cubic CSi7 (space group P-43m) by r²SCAN (remark: doubtful: it includes the strain energy of another functional's geometry) => formation energy per atom 0.17 eV atom⁻¹
orthorhombic Ti2NbHfO8 (space group Pmmm), under 8 GPa pressure by r²SCAN => lattice constant a 3.026 Å, cell length b 6.573 Å, c-axis lattice parameter 6.601 Å, crystallographic density D_x 6.262 g/cm3, average nearest-neighbor distance 1.969 Å, shortest center-to-vertex distance in the Hf coordination polyhedron 2.036 Å